Simulation summary

BEEF-vdW predicts that CrGeO4(110) surface [I41md] (6.6 Å slab) has a DOS near EF (about ±0.2 eV) of 0.327 states/eV per atom, a spin polarization ratio near the Fermi energy of 100 % and a highest spin magnetic moment among all atomic sites of 2.484 μ_B.

HISS gives TaPt2Pd [Pmmn] a DOS near EF (about ±0.2 eV) of 0.293 states/eV per atom.

DFT (PBEsol) predicts that Ti3Zr2C2N3(100) surface [C2/m] (13.5 Å slab) has a DOS near EF (about ±0.2 eV) of 0.371 states/eV per atom.

HSE06 hybrid DFT predicts that Hf5Rh4Cu(110) surface [P4/mmm] (9.2 Å slab) has a DOS near EF (about ±0.2 eV) of 0.445 states/eV per atom.